Simulation summary

Q: What does DFT-HSE06 give for the (010) Ba₃Si₂B₆O₁₆ surface (P1̄) (Ba termination above O, from the bulk band edges)?
A: The ionization potential (IP) is 6.03 eV.

Task: estimate the DFT-HSE06 result for a complex of a native O interstitial and a native O interstitial in hafnium zirconate (Pc) (an ordered alloy) (remark: the host may rearrange around O_i–O_i(+4); O_i–O_i(+4) may not be converged; the host may rearrange around O_i(+2)).
Answer: pairing energy for Oᵢ²⁺ + Oᵢ²⁺ → (Oᵢ-Oᵢ)⁴⁺ (positive if bound) 0.20 eV

Q: What does DFT-r2SCAN give for the (110) anti-rutile dititanium nitride surface (Ti termination above Ti₂N₂)?
A: The workfunction is 3.60 eV.

Q: What does r²SCAN with HSE06 band edges give for interstitial Mg in CaMgSe2 (R-3m) (remark: further charges may be stable)?
A: The charge-state transition level (2+/+) referenced to the VBM is 2.53 eV, the charge-state transition level (2+/+) under the CBM is 0.84 eV, the charge-state transition level (+/0) referenced to the VBM is 3.27 eV and the charge-state transition level (+/0) under the CBM is 0.09 eV.

Q: What does DFT-r2SCAN give for the (021) ZrPt surface (Cmcm) (Pt termination above Zr)?
A: The specific surface energy is 2.10 J/m^2.

Task: estimate the r²SCAN+rVV10 result for CrTa2Te6 (P-1).
Answer: computed monolayer bandgap Eg 0.00 eV

Q: What does DFT-HSE06 give for Cl on O's site in orthorhombic Ba2SiO4 (Pnma) (site 4c at 0.19 0.25 0.43) (remark: further charges may be stable)?
A: The charge-state transition level (+/-) referenced to the VBM is 4.92 eV and the charge-state transition level (+/-) under the CBM is 1.51 eV.

Q: What does DFT-r2SCAN give for Cl hopping between interstitial positions in tetragonal tin(II) oxide (charge state +1) (remark: this method missed its lab check)?
A: The Em in the (0 0 1) plane is 1.03 eV.

Task: estimate the DFT-r2SCAN result for As hopping between interstitial positions in zinc-blende ZnS (charge state +1) (remark: this method missed its lab check).
Answer: three-dimensional diffusion barrier 0.75 eV

Task: estimate the r²SCAN+rVV10 result for the (111) Ba₃MgO surface (Pm3̄m) (half a layer of O termination above Ba₃Mg).
Answer: Δz of surface O (positive away from the slab center) -0.68 Å

Task: estimate the r²SCAN+U result for the (011) surface of FeSO4 (Pnma) (ending in half a plane of FeO2 over O).
Answer: μ_loc (topmost Fe atoms) 3.36 μ_B

Q: What does DFT-r2SCAN give for the (010) Sr₆Pt(CN₂)₂N₃ surface (P2₁2₁2) (N termination above C, N and Sr, from the bulk band edges)?
A: The ionization potential (IP) is 3.06 eV.